{"formula": "polar orthorhombic ZrO2 (Pca2₁) with C on 3.12% of anion sites, charge-compensated by vacancies on 3.12% of O sites", "case": "fully relaxed Zr32C2O60 supercell, single-domain, x_1 along the long axis and x_3 along P, with P referenced to fluorite", "xc": "r2SCAN+rVV10", "remark": "not checked against measurements", "piezoelectric coefficient e33 [C/m²]": -0.82, "piezoelectric coefficient e31 [C/m²]": -0.69, "piezoelectric coefficient e32 [C/m²]": -1.28, "piezoelectric coefficient e15 [C/m²]": -0.03, "piezoelectric coefficient e24 [C/m²]": 0.93}
{"formula": "HfO2:Ba (Pca2₁, 6.25% cation-site substitution, 3.12% of O sites vacant for charge balance)", "case": "(001) layer strained biaxially by -2%, random alloy modelled by a single Hf30Ba2O62 SQS, no domain walls, long axis as 1 and polarization direction as 3, fluorite taken as the nonpolar reference", "xc": "LDA", "remark": "not checked against measurements", "piezoelectric coefficient e33 [C/m²]": -1.17, "piezoelectric coefficient e31 [C/m²]": -0.78, "piezoelectric coefficient e32 [C/m²]": -1.75, "piezoelectric coefficient e15 [C/m²]": -0.03, "piezoelectric coefficient e24 [C/m²]": 0.59}
{"formula": "wz-ZnO with Y and compensating vacancies on 12.5% and 6.25% of the cation lattice sites, respectively", "case": "no applied stress, one SQS realization with cell contents Zn39Y6O48, uniformly poled (one domain)", "xc": "HSE06", "remark": "not checked against measurements", "piezoelectric coefficient e33 [C/m²]": 1.40, "piezoelectric coefficient e31 [C/m²]": -0.26, "piezoelectric coefficient e15 [C/m²]": -0.34, "e31,f piezoelectric coefficient of a substrate-clamped film [C/m²]": -0.88}
{"formula": "polar orthorhombic (Pca21) HfO2 with Mg on 3.12% of the cation sites, compensating vacancies on 1.56% of the O sites and uncompensated vacancies on 1.56% of the O sites", "case": "stress-free, one quasi-random Hf31MgO62 cell, single domain, axis 1 the long one and 3 along the polarization as counted from fluorite", "xc": "r2SCAN+rVV10", "remark": "not checked against measurements", "piezoelectric coefficient e33 [C/m²]": -1.34, "piezoelectric coefficient e31 [C/m²]": -1.33, "piezoelectric coefficient e32 [C/m²]": -1.32, "piezoelectric coefficient e15 [C/m²]": -0.21, "piezoelectric coefficient e24 [C/m²]": 0.65}
{"formula": "ZrO2:Pr (Pca2₁, 12.5% cation-site substitution, 3.12% of O sites vacant for charge balance)", "case": "cell and ions relaxed to zero stress, single Zr28Pr4O62 SQS cell, single-domain state, 1 along the long axis, 3 along P measured from the fluorite phase", "xc": "PBEsol", "remark": "not checked against measurements; the polar phase is strongly distorted", "piezoelectric coefficient e33 [C/m²]": -0.01, "piezoelectric coefficient e31 [C/m²]": 0.19, "piezoelectric coefficient e32 [C/m²]": -0.51, "piezoelectric coefficient e15 [C/m²]": 0.23, "piezoelectric coefficient e24 [C/m²]": 0.91}
{"formula": "polar orthorhombic HfO2 (space group Pca2_1) with 3.12% of the cations replaced by Mg and 6.25% by Nb", "case": "cell and ions relaxed to zero stress, single Hf29Nb2MgO64 SQS cell, single-domain state, 1 along the long axis, 3 along P measured from the fluorite phase", "xc": "HSE06", "remark": "not checked against measurements", "piezoelectric coefficient e33 [C/m²]": -1.35, "piezoelectric coefficient e31 [C/m²]": -2.21, "piezoelectric coefficient e32 [C/m²]": -1.52, "piezoelectric coefficient e15 [C/m²]": -0.36, "piezoelectric coefficient e24 [C/m²]": 0.56}
{"formula": "polar orthorhombic (Pca21) HfO2 with Si on 6.25% of the cation sites and Sn on 6.25% of the cation sites", "case": "stress-free, one quasi-random Hf28Si2Sn2O64 cell, single domain, axis 1 the long one and 3 along the polarization as counted from fluorite", "xc": "r2SCAN", "remark": "not checked against measurements; the polar phase is strongly distorted", "piezoelectric coefficient e33 [C/m²]": -2.66, "piezoelectric coefficient e31 [C/m²]": -3.37, "piezoelectric coefficient e32 [C/m²]": -1.55, "piezoelectric coefficient e15 [C/m²]": -0.50, "piezoelectric coefficient e24 [C/m²]": 0.53}
{"formula": "o-HfO2 (Pca2_1) anion-doped with S on 3.12% of the anion sublattice", "case": "fully relaxed Hf32O62S2 supercell, single-domain, x_1 along the long axis and x_3 along P, with P referenced to fluorite", "xc": "LDA", "remark": "not checked against measurements", "piezoelectric coefficient e33 [C/m²]": -1.59, "piezoelectric coefficient e31 [C/m²]": -1.10, "piezoelectric coefficient e32 [C/m²]": -1.35, "piezoelectric coefficient e15 [C/m²]": -0.14, "piezoelectric coefficient e24 [C/m²]": 0.70}